{"formula": "InGaSb2(112) [zincblende (110)] with an AgGaTe2(110) overlayer, lattice match 2", "xc": "r2SCAN+rVV10 with dielectric-dependent hybrid r2SCAN band edges", "remark": "not checked against measurements", "band offset VBM(film) − VBM(substrate) [eV]": -0.59, "band offset CBM(film) − CBM(substrate) [eV]": 0.51}